DFT results

| compound | system | method | remark | result |
|---|---|---|---|---|
| CsCl-type IrAl(110) under a thin melt-quenched SiOCH layer | layer of 54 atoms per nm², mean of 2 samples, 101 Å² surface cell | PBEsol + Boltzmann transport | the same calculation in r2SCAN missed its lab check on pure metals; a learned potential made the layer; a wider cell would probably scatter more | 1 − p, with p the Fuchs specularity parameter (0 for specular reflection) 0.416; resistivity size-effect coefficient per surface, Δρ × t, thick-film limit, average over current directions 16.99 μΩ cm nm; dρ/d(1/t) per surface in the thick-film limit, J ∥ [001] 10.42 μΩ cm nm; dρ/d(1/t) per surface in the thick-film limit, J ∥ [1-10] 23.36 μΩ cm nm |
| fcc Cu(100) with a thin melt-quenched Ta overlayer | 26×10¹⁴ atoms/cm² in the layer, 2-sample average, 102 Å² lateral cell | PBEsol + Boltzmann transport | the same calculation in r2SCAN missed its lab check; a learned potential made the layer; so thin a layer can crystallize, which makes the result depend on the cell | 1 − p, with p the Fuchs specularity parameter (0 for specular reflection) 0.983; one surface's contribution to (ρ − ρ0)d in a thick film 11.27 μΩ cm nm |
| Al-terminated A15 Mo3Al(111) with a flat, clean surface | 1×1 lateral periodicity | LAK + Boltzmann transport | the same calculation in r2SCAN missed its lab check on pure metals | 1 − p, with p the Fuchs specularity parameter (0 for specular reflection) 1.158; one surface's contribution to (ρ − ρ0)d in a thick film 26.18 μΩ cm nm; pre-relaxation diffuseness 1 - p of electron scattering (0 if perfectly specular) 1.179; fully diffuse value of one surface's contribution to (ρ − ρ0)d in a thick film 22.62 μΩ cm nm |
| Si-terminated C54 TiSi2(010) roughened by 0.5 monolayer of its own atoms on random lattice sites | mean of 2 samples, cut with its top layer 0.72 Å above the next (Ti) layer, 163 Å² surface cell, with a the shortest axis and c the longest | r2SCAN + Boltzmann transport | this method missed its lab check on pure metals; the bare face reconstructs in this cell | 1 − p, with p the Fuchs specularity parameter (0 for specular reflection) 0.804; resistivity size-effect coefficient per surface, Δρ × t, thick-film limit, average over current directions 15.57 μΩ cm nm; dρ/d(1/t) per surface in the thick-film limit, J ∥ [100] 14.75 μΩ cm nm; dρ/d(1/t) per surface in the thick-film limit, J ∥ [001] 16.40 μΩ cm nm |
| C54 TiSi2(001) under a thin melt-quenched Ta layer | layer of 26 atoms per nm², mean of 2 samples, 157 Å² surface cell, with a the shortest axis and c the longest | PBEsol + Boltzmann transport | the same calculation in r2SCAN missed its lab check on pure metals; a learned potential made the layer; the bare face reconstructs in this cell; so thin a layer can crystallize, which makes the result depend on the cell | 1 − p, with p the Fuchs specularity parameter (0 for specular reflection) 0.820; resistivity size-effect coefficient per surface, Δρ × t, thick-film limit, average over current directions 13.53 μΩ cm nm; dρ/d(1/t) per surface in the thick-film limit, J ∥ [100] 15.05 μΩ cm nm; dρ/d(1/t) per surface in the thick-film limit, J ∥ [010] 12.01 μΩ cm nm |
| fluorite AuAl2(110) with one adsorbed O atom per cell | 153 Å² surface cell | PBEsol+SOC + Boltzmann transport | the same calculation in r2SCAN missed its lab check on pure metals; the bare face reconstructs in this cell | 1 − p, with p the Fuchs specularity parameter (0 for specular reflection) 0.455; resistivity size-effect coefficient per surface, Δρ × t, thick-film limit, average over current directions 9.08 μΩ cm nm; dρ/d(1/t) per surface in the thick-film limit, J ∥ [1-10] 8.79 μΩ cm nm; dρ/d(1/t) per surface in the thick-film limit, J ∥ [001] 9.41 μΩ cm nm; diffuse scattering cross-section per defect, σ_diff 28.2 Å²; Δ(ρd) at 1 defect/nm², relative to the clean surface 5.63 μΩ cm nm |
| clean NiSi(010) surface (MnP-type structure) | surface cell area 114 Å² | PBEsol + Boltzmann transport | the same calculation in r2SCAN missed its lab check on pure metals | 1 − p, with p the Fuchs specularity parameter (0 for specular reflection) 0.394; resistivity size-effect coefficient per surface, Δρ × t, thick-film limit, average over current directions 8.56 μΩ cm nm; dρ/d(1/t) per surface in the thick-film limit, J ∥ [100] 5.69 μΩ cm nm; dρ/d(1/t) per surface in the thick-film limit, J ∥ [001] 11.40 μΩ cm nm; pre-relaxation diffuseness 1 - p of electron scattering (0 if perfectly specular) 0.337; fully diffuse value of one surface's contribution to (ρ − ρ0)d in a thick film 21.74 μΩ cm nm |
| bcc Mo(100) with 8.2 C atoms per nm², deposited at random and annealed | mean of 2 samples, 159 Å² surface cell | LAK + Boltzmann transport | the same calculation in r2SCAN missed its lab check; the bare face reconstructs in this cell | 1 − p, with p the Fuchs specularity parameter (0 for specular reflection) 0.767; one surface's contribution to (ρ − ρ0)d in a thick film 10.31 μΩ cm nm |
| hcp Ru(0001) with one adsorbed Ru atom per cell | 101 Å² surface cell | LAK + Boltzmann transport | the same calculation in r2SCAN missed its lab check | 1 − p, with p the Fuchs specularity parameter (0 for specular reflection) 0.516; one surface's contribution to (ρ − ρ0)d in a thick film 3.70 μΩ cm nm; diffuse scattering cross-section per defect, σ_diff 48.7 Å²; Δ(ρd) at 1 defect/nm², relative to the clean surface 3.49 μΩ cm nm |
| P-3m1 Pt2Al3(01-12) with one adsorbed N atom per cell | surface cell area 151 Å² | PBEsol + Boltzmann transport | the same calculation in r2SCAN missed its lab check on pure metals | 1 − p, with p the Fuchs specularity parameter (0 for specular reflection) 0.720; resistivity size-effect coefficient per surface, Δρ × t, thick-film limit, average over current directions 20.56 μΩ cm nm; dρ/d(1/t) per surface in the thick-film limit, J ∥ [2-1-10] 14.14 μΩ cm nm; dρ/d(1/t) per surface in the thick-film limit, J ∥ [01-1-1] 27.09 μΩ cm nm; diffuse scattering cross-section per defect, σ_diff 30.8 Å²; Δ(ρd) at 1 defect/nm², relative to the clean surface 8.79 μΩ cm nm |
| Ti-terminated L10 TiAl(001) with a flat, clean surface | 1×1 lateral periodicity | r2SCAN + Boltzmann transport | this method missed its lab check on pure metals; a lower electronic state was found but not used | 1 − p, with p the Fuchs specularity parameter (0 for specular reflection) 0.019; one surface's contribution to (ρ − ρ0)d in a thick film 0.23 μΩ cm nm; pre-relaxation diffuseness 1 - p of electron scattering (0 if perfectly specular) 0.024; fully diffuse value of one surface's contribution to (ρ − ρ0)d in a thick film 12.13 μΩ cm nm |
| Ti/CoSi2(111), Si-terminated, CaF2-type substrate, one adsorbed Ti atom per cell | slab cut with (Co) as the second layer, 0.77 Å beneath the top one, surface area per cell 147 Å² | r2SCAN + Boltzmann transport | this method missed its lab check on pure metals | 1 − p, with p the Fuchs specularity parameter (0 for specular reflection) 0.582; one surface's contribution to (ρ − ρ0)d in a thick film 10.99 μΩ cm nm; diffuse scattering cross-section per defect, σ_diff 39.4 Å²; Δ(ρd) at 1 defect/nm², relative to the clean surface 7.44 μΩ cm nm |
| fcc-Cu(111) + 1 N adatom/cell | surface cell area 89 Å² | LAK + Boltzmann transport | the same calculation in r2SCAN missed its lab check | 1 − p, with p the Fuchs specularity parameter (0 for specular reflection) 0.545; one surface's contribution to (ρ − ρ0)d in a thick film 6.40 μΩ cm nm; diffuse scattering cross-section per defect, σ_diff 30.3 Å²; Δ(ρd) at 1 defect/nm², relative to the clean surface 3.56 μΩ cm nm |
| CsCl-type RhAl(110) under a thin melt-quenched Ru layer | layer of 32 atoms per nm², mean of 2 samples, 100 Å² surface cell | PBEsol + Boltzmann transport | the same calculation in r2SCAN missed its lab check on pure metals; a learned potential made the layer; so thin a layer can crystallize, which makes the result depend on the cell; a wider cell would probably scatter more | 1 − p, with p the Fuchs specularity parameter (0 for specular reflection) 0.314; resistivity size-effect coefficient per surface, Δρ × t, thick-film limit, average over current directions 8.71 μΩ cm nm; dρ/d(1/t) per surface in the thick-film limit, J ∥ [001] 7.52 μΩ cm nm; dρ/d(1/t) per surface in the thick-film limit, J ∥ [1-10] 9.80 μΩ cm nm |
| D513 Cu2Al3(11-20) with a flat, clean surface | surface cell area 142 Å² | r2SCAN + Boltzmann transport | this method missed its lab check on pure metals | 1 − p, with p the Fuchs specularity parameter (0 for specular reflection) 0.306; resistivity size-effect coefficient per surface, Δρ × t, thick-film limit, average over current directions 8.70 μΩ cm nm; dρ/d(1/t) per surface in the thick-film limit, J ∥ [0001] 11.88 μΩ cm nm; dρ/d(1/t) per surface in the thick-film limit, J ∥ [1-100] 5.47 μΩ cm nm; pre-relaxation diffuseness 1 - p of electron scattering (0 if perfectly specular) 0.280; fully diffuse value of one surface's contribution to (ρ − ρ0)d in a thick film 28.42 μΩ cm nm |
| face-centred cubic copper (100) with a thin melt-quenched Al2O3 cap layer | 49×10¹⁴ atoms/cm² in the layer, 2-sample average, 102 Å² lateral cell | LAK + Boltzmann transport | the same calculation in r2SCAN missed its lab check; a learned potential made the layer | 1 − p, with p the Fuchs specularity parameter (0 for specular reflection) 0.512; one surface's contribution to (ρ − ρ0)d in a thick film 5.83 μΩ cm nm |
| Al-terminated C2/m-CuAl(20-1) surface, atomically flat and clean | cut with its top layer 0.51 Å above the next (Al) layer, termination variant 1, primitive surface cell, cell with β = 125° | LAK + Boltzmann transport | the same calculation in r2SCAN missed its lab check on pure metals | 1 − p, with p the Fuchs specularity parameter (0 for specular reflection) 0.676; resistivity size-effect coefficient per surface, Δρ × t, thick-film limit, average over current directions 16.34 μΩ cm nm; dρ/d(1/t) per surface in the thick-film limit, J ∥ [010] 8.07 μΩ cm nm; dρ/d(1/t) per surface in the thick-film limit, J ∥ [102] 24.62 μΩ cm nm; pre-relaxation diffuseness 1 - p of electron scattering (0 if perfectly specular) 0.672; fully diffuse value of one surface's contribution to (ρ − ρ0)d in a thick film 24.17 μΩ cm nm |
| W(110) (bcc, clean flat surface) | surface cell area 114 Å² | PBEsol + Boltzmann transport | the same calculation in r2SCAN missed its lab check | 1 − p, with p the Fuchs specularity parameter (0 for specular reflection) 0.060; resistivity size-effect coefficient per surface, Δρ × t, thick-film limit, average over current directions 0.80 μΩ cm nm; dρ/d(1/t) per surface in the thick-film limit, J ∥ [001] 0.61 μΩ cm nm; dρ/d(1/t) per surface in the thick-film limit, J ∥ [1-10] 0.99 μΩ cm nm; pre-relaxation diffuseness 1 - p of electron scattering (0 if perfectly specular) 0.065; fully diffuse value of one surface's contribution to (ρ − ρ0)d in a thick film 13.42 μΩ cm nm |
| D513 Ni2Al3(11-20) with a flat, clean surface | 135 Å² surface cell | PBEsol + Boltzmann transport | the same calculation in r2SCAN missed its lab check on pure metals | 1 − p, with p the Fuchs specularity parameter (0 for specular reflection) 0.110; resistivity size-effect coefficient per surface, Δρ × t, thick-film limit, average over current directions 3.06 μΩ cm nm; dρ/d(1/t) per surface in the thick-film limit, J ∥ [0001] 3.16 μΩ cm nm; dρ/d(1/t) per surface in the thick-film limit, J ∥ [1-100] 2.95 μΩ cm nm; pre-relaxation diffuseness 1 - p of electron scattering (0 if perfectly specular) 0.122; fully diffuse value of one surface's contribution to (ρ − ρ0)d in a thick film 27.80 μΩ cm nm |
| H/Ir(111) (fcc Ir) at 7.8 H atoms/nm² after random deposition and annealing | configurational average (2 samples), supercell area A = 102 Å² | LAK + Boltzmann transport | the same calculation in r2SCAN missed its lab check | 1 − p, with p the Fuchs specularity parameter (0 for specular reflection) 0.799; one surface's contribution to (ρ − ρ0)d in a thick film 4.73 μΩ cm nm |
| (100)-oriented cubic A15 Mo3Si with one H* adsorbate per cell on its Mo/Si terminating plane | surface cell area 95 Å² | PBEsol + Boltzmann transport | the same calculation in r2SCAN missed its lab check on pure metals | 1 − p, with p the Fuchs specularity parameter (0 for specular reflection) 0.312; resistivity size-effect coefficient per surface, Δρ × t, thick-film limit, average over current directions 6.18 μΩ cm nm; surface-scattering resistivity × thickness per surface of a thick film, for transport along the more conductive of two perpendicular surface axes 6.07 μΩ cm nm; thick-film (ρ − ρ_bulk)·d per surface for current along the more resistive of two perpendicular in-plane axes 6.30 μΩ cm nm; diffuse scattering cross-section per defect, σ_diff 18.3 Å²; Δ(ρd) at 1 defect/nm², relative to the clean surface 3.64 μΩ cm nm |
| Al-terminated C15 Al2Ca(100) with a flat, clean surface | 1×1 lateral periodicity | r2SCAN + Boltzmann transport | this method missed its lab check on pure metals | 1 − p, with p the Fuchs specularity parameter (0 for specular reflection) 0.470; resistivity size-effect coefficient per surface, Δρ × t, thick-film limit, average over current directions 11.16 μΩ cm nm; surface-scattering resistivity × thickness per surface of a thick film, for transport along the more conductive of two perpendicular surface axes 6.16 μΩ cm nm; thick-film (ρ − ρ_bulk)·d per surface for current along the more resistive of two perpendicular in-plane axes 16.17 μΩ cm nm; pre-relaxation diffuseness 1 - p of electron scattering (0 if perfectly specular) 0.484; fully diffuse value of one surface's contribution to (ρ − ρ0)d in a thick film 23.75 μΩ cm nm |
| IrAl (110) face, CsCl-type, carrying 7.9 deposited hydrogen atoms per square nanometre, put down at random and annealed | configurational average (2 samples), supercell area A = 101 Å² | LAK + Boltzmann transport | the same calculation in r2SCAN missed its lab check on pure metals; a wider cell would probably scatter more | 1 − p, with p the Fuchs specularity parameter (0 for specular reflection) 0.421; resistivity size-effect coefficient per surface, Δρ × t, thick-film limit, average over current directions 20.54 μΩ cm nm; dρ/d(1/t) per surface in the thick-film limit, J ∥ [001] 12.03 μΩ cm nm; dρ/d(1/t) per surface in the thick-film limit, J ∥ [1-10] 29.31 μΩ cm nm |
| NiAl (110) face, CsCl-type, carrying 7.5 deposited oxygen atoms per square nanometre, put down at random and annealed | configurational average (2 samples), supercell area A = 93 Å² | r2SCAN + Boltzmann transport | this method missed its lab check on pure metals | 1 − p, with p the Fuchs specularity parameter (0 for specular reflection) 0.909; resistivity size-effect coefficient per surface, Δρ × t, thick-film limit, average over current directions 12.58 μΩ cm nm; dρ/d(1/t) per surface in the thick-film limit, J ∥ [001] 8.58 μΩ cm nm; dρ/d(1/t) per surface in the thick-film limit, J ∥ [1-10] 16.60 μΩ cm nm |
| CsCl-type RhAl(110) roughened by a compact island of about half a monolayer of its own atoms | surface cell area 100 Å² | PBEsol + Boltzmann transport | the same calculation in r2SCAN missed its lab check on pure metals; a wider cell would probably scatter more | 1 − p, with p the Fuchs specularity parameter (0 for specular reflection) 0.533; resistivity size-effect coefficient per surface, Δρ × t, thick-film limit, average over current directions 14.77 μΩ cm nm; dρ/d(1/t) per surface in the thick-film limit, J ∥ [001] 21.25 μΩ cm nm; dρ/d(1/t) per surface in the thick-film limit, J ∥ [1-10] 8.35 μΩ cm nm |
| fcc-Rh(111) + 1 O adatom/cell | surface cell area 100 Å² | r2SCAN + Boltzmann transport | this method missed its lab check | 1 − p, with p the Fuchs specularity parameter (0 for specular reflection) 0.783; one surface's contribution to (ρ − ρ0)d in a thick film 4.06 μΩ cm nm; diffuse scattering cross-section per defect, σ_diff 15.0 Å²; Δ(ρd) at 1 defect/nm², relative to the clean surface 0.78 μΩ cm nm |
| Mo(110) (A2, bcc) with a thin melt-quenched Al2O3 cap | 49×10¹⁴ atoms/cm² in the layer, 2-sample average, 112 Å² lateral cell | PBEsol + Boltzmann transport | the same calculation in r2SCAN missed its lab check; a learned potential made the layer | 1 − p, with p the Fuchs specularity parameter (0 for specular reflection) 0.647; resistivity size-effect coefficient per surface, Δρ × t, thick-film limit, average over current directions 6.63 μΩ cm nm; dρ/d(1/t) per surface in the thick-film limit, J ∥ [001] 7.32 μΩ cm nm; dρ/d(1/t) per surface in the thick-film limit, J ∥ [1-10] 5.94 μΩ cm nm |
| Al-terminated θ-CuAl2(100) roughened by 0.5 monolayer of its own atoms on random lattice sites | averaged over 2 configurations, as-cleaved spacing of 1.09 Å between the top layer and the next (Al) layer, 115 Å² surface cell | PBEsol + Boltzmann transport | the same calculation in r2SCAN missed its lab check on pure metals; the bare face reconstructs in this cell | 1 − p, with p the Fuchs specularity parameter (0 for specular reflection) 0.785; resistivity size-effect coefficient per surface, Δρ × t, thick-film limit, average over current directions 11.10 μΩ cm nm; dρ/d(1/t) per surface in the thick-film limit, J ∥ [001] 9.92 μΩ cm nm; dρ/d(1/t) per surface in the thick-film limit, J ∥ [010] 12.29 μΩ cm nm |
| face-centred cubic aluminum (111) with a thin melt-quenched SiC cap layer | 43×10¹⁴ atoms/cm² in the layer, 2-sample average, 111 Å² lateral cell | r2SCAN + Boltzmann transport | this method missed its lab check; a learned potential made the layer | 1 − p, with p the Fuchs specularity parameter (0 for specular reflection) 0.951; one surface's contribution to (ρ − ρ0)d in a thick film 9.00 μΩ cm nm |
| Pmmn Cu3Al(100) under a thin melt-quenched TiN layer | layer of 43 atoms per nm², mean of 2 samples, 92 Å² surface cell, with the a axis shorter than b | PBEsol + Boltzmann transport | the same calculation in r2SCAN missed its lab check on pure metals; a learned potential made the layer; so thin a layer can crystallize, which makes the result depend on the cell | 1 − p, with p the Fuchs specularity parameter (0 for specular reflection) 0.923; resistivity size-effect coefficient per surface, Δρ × t, thick-film limit, average over current directions 14.90 μΩ cm nm; dρ/d(1/t) per surface in the thick-film limit, J ∥ [001] 13.68 μΩ cm nm; dρ/d(1/t) per surface in the thick-film limit, J ∥ [010] 16.12 μΩ cm nm |
| one oxygen atom per cell adsorbed on CsCl-type RuAl(110) | surface cell area 101 Å² | r2SCAN + Boltzmann transport | this method missed its lab check on pure metals | 1 − p, with p the Fuchs specularity parameter (0 for specular reflection) 0.590; resistivity size-effect coefficient per surface, Δρ × t, thick-film limit, average over current directions 6.43 μΩ cm nm; dρ/d(1/t) per surface in the thick-film limit, J ∥ [001] 2.19 μΩ cm nm; dρ/d(1/t) per surface in the thick-film limit, J ∥ [1-10] 10.67 μΩ cm nm; diffuse scattering cross-section per defect, σ_diff 18.0 Å²; Δ(ρd) at 1 defect/nm², relative to the clean surface 1.96 μΩ cm nm |
| face-centred cubic copper (100) with a thin melt-quenched TiN cap layer | 45×10¹⁴ atoms/cm² in the layer, 2-sample average, 102 Å² lateral cell | PBEsol + Boltzmann transport | the same calculation in r2SCAN missed its lab check; a learned potential made the layer; so thin a layer can crystallize, which makes the result depend on the cell | 1 − p, with p the Fuchs specularity parameter (0 for specular reflection) 0.940; one surface's contribution to (ρ − ρ0)d in a thick film 10.78 μΩ cm nm |